DFT-r2SCAN run on baddeleyite-type HfO2, Pd-on-Hf substitution (Pd_Hf), total magnetic moment 0 μB for q = 0 and 1 μB for q = -1 (remark: from an extrapolated curve; such barriers missed their lab check, and real ones can be far lower) finished: classical electron-capture energy barrier from the crossing of the configuration-coordinate curves, initial charge 0 = 0.73 eV
DFT-r2SCAN run on a-InGaZnO (In:Ga:Zn = 4:1:1), O atom (bonded to 3 In and 1 Zn; 3.90 Å from the defect) at an O vacancy holding two H (charge 0; as two H on metals; the missing O was bonded to 3 In and 1 Ga; nearest metals In at 2.2 Å, In at 2.2 Å, In at 2.2 Å, Ga at 2.3 Å and In at 3.1 Å) (remark: such values missed their lab check; a learned potential made the glass) finished: ¹⁷O quadrupolar coupling constant C_Q = 1.58 MHz, asymmetry parameter of the nuclear quadrupole interaction = 0.69
DFT-r2SCAN run on polar orthorhombic (Pca21) HfO2 with Ce on 6.25% of the cation sites, (001) layer under equibiaxial strain of -3%, one Hf30Ce2O64 special quasi-random cell, domain-wall-free polarization reversal through the tetragonal phase (remark: the same calculation in r2SCAN+rVV10 missed its lab check; real films switch at far lower fields) finished: theoretical intrinsic coercivity from the steepest slope of the polarization-reversal path, forward = 18.0 MV/cm, E_c (intrinsic, max. path slope, backward) = 17.6 MV/cm
PBEsol + Landauer transport run on bcc Mo(110) / 1 atomic plane of rock-salt TiN(001) / bcc Mo(110) junction, bottom-to-top order, 7:5:7 commensurate interface supercell (surface cells per layer), max. strain 2.6%, layer-to-layer twist of close-packed rows 9°, then 9° (remark: the same calculation in r2SCAN missed its lab check on sharp joins of pure metals; an idealized interface; a layer is distorted or partly rebuilt) finished: specific resistance = 1.21 fΩ m², mean electron reflection probability = 60.1 %, ballistic Landauer conductance per unit area = 0.4977 ×10¹⁵ S/m²